[r2SCAN meta-GGA] PbCd3SSeTe2 (No. 69) (remark: doubtful: the cell and its end members may not have kept one structure): energy of mixing from Pb4SSeTe2 and Cd4SSeTe2 in the Pmmm structure = -8.361 meV/atom